Simulation summary

cubic Ba3Lu2Mg2Zn3O11 (F-43m) / DFT-r2SCAN / cell volume per atom: 14.5 Å3/atom